DFT results

zinc-blende ZnSe, F incorporated on the Se sublattice, charge state +1, F relaxed off-center
functional: DFT (r2SCAN)
F displacement from the ideal lattice site: 0.62 Å